DFT results

When tetragonal Zn2GaAl9 in P4/mmm is calculated with r²SCAN, the number of electrons in occupied 3d states per Zn atom is 9.9, the centroid of the occupied Zn 3d PDOS (EF = 0) is -7.95 eV, the number of electrons in occupied 4s states per Ga atom is 1.1, the centroid of the occupied Ga 4s PDOS (EF = 0) is -5.89 eV, the number of electrons in occupied 4p states per Ga atom is 2.2 and the centroid of the occupied Ga 4p PDOS (EF = 0) is -4.41 eV. When Sr3CaAg2 in C2/m is calculated with r²SCAN, the number of electrons in occupied 4d states per Ag atom is 9.9 and the centroid of the occupied Ag 4d PDOS (EF = 0) is -5.13 eV. When Hf3Ni7As4 in C2/m is calculated with r²SCAN, the number of electrons in occupied 4p states per As atom is 3.9 and the centroid of the occupied As 4p PDOS (EF = 0) is -5.28 eV. We ran r²SCAN on tetragonal Pd2RhSn in P4/mmm and found that its number of electrons in occupied 4d states per Pd atom is 9.3, its centroid of the occupied Pd 4d PDOS (EF = 0) is -2.88 eV, its number of electrons in occupied 4d states per Rh atom is 8.4, its centroid of the occupied Rh 4d PDOS (EF = 0) is -2.05 eV, its number of electrons in occupied 5s states per Sn atom is 1.4 and its centroid of the occupied Sn 5s PDOS (EF = 0) is -7.75 eV. When triclinic Na3BiO(OH)4·2H2O in P-1 is calculated with r2SCAN+rVV10, the number of electrons in occupied 1s states per H atom is 0.3 and the VBM-referenced center of mass of the occupied H 1s partial DOS is -6.30 eV. When monoclinic Pb4(BO3)2(SO4) in P2_1/c is calculated with r²SCAN, the number of electrons in occupied 3p states per S atom is 1.2, the VBM-referenced center of mass of the occupied S 3p partial DOS is -6.63 eV, the number of electrons in occupied 2p states per O atom is 4.9 and the VBM-referenced center of mass of the occupied O 2p partial DOS is -3.11 eV. We ran r²SCAN on monoclinic Cr2Mn5N2 in C2/m and found that its number of electrons in occupied 3d states per Cr atom is 5.0, its centroid of the occupied Cr 3d PDOS (EF = 0) is -2.41 eV, its number of electrons in occupied 3d states per Mn atom is 5.5, its centroid of the occupied Mn 3d PDOS (EF = 0) is -3.18 eV, its number of electrons in occupied 2p states per N atom is 4.4 and its centroid of the occupied N 2p PDOS (EF = 0) is -5.74 eV. We ran r²SCAN on rhombohedral Sc3HfPd4 in R-3m and found that its number of electrons in occupied 3d states per Sc atom is 1.7, its centroid of the occupied Sc 3d PDOS (EF = 0) is -2.43 eV, its number of electrons in occupied 5d states per Hf atom is 2.9, its centroid of the occupied Hf 5d PDOS (EF = 0) is -2.88 eV, its number of electrons in occupied 4d states per Pd atom is 9.2 and its centroid of the occupied Pd 4d PDOS (EF = 0) is -3.82 eV. When ZrFeAl in Amm2 is calculated with r²SCAN, the number of electrons in occupied 4d states per Zr atom is 3.1, the centroid of the occupied Zr 4d PDOS (EF = 0) is -1.83 eV, the number of electrons in occupied 3d states per Fe atom is 6.7, the centroid of the occupied Fe 3d PDOS (EF = 0) is -2.42 eV, the number of electrons in occupied 3p states per Al atom is 2.5 and the centroid of the occupied Al 3p PDOS (EF = 0) is -3.01 eV. We ran r²SCAN on orthorhombic BaNi2Ge2 in Pnma and found that its number of electrons in occupied 4p states per Ge atom is 3.3 and its centroid of the occupied Ge 4p PDOS (EF = 0) is -3.07 eV. We ran r²SCAN on La3Ag4In4 in Immm and found that its number of electrons in occupied 5s states per In atom is 1.2, its centroid of the occupied In 5s PDOS (EF = 0) is -5.71 eV, its number of electrons in occupied 5p states per In atom is 2.3 and its centroid of the occupied In 5p PDOS (EF = 0) is -2.43 eV. When rhombohedral BaSiH6 in R-3m is calculated with r²SCAN, the number of electrons in occupied 5p states per Ba atom is 6.0, the VBM-referenced center of mass of the occupied Ba 5p partial DOS is -12.00 eV, the number of electrons in occupied 3p states per Si atom is 2.7, the VBM-referenced center of mass of the occupied Si 3p partial DOS is -3.86 eV, the number of electrons in occupied 1s states per H atom is 1.3 and the VBM-referenced center of mass of the occupied H 1s partial DOS is -2.57 eV.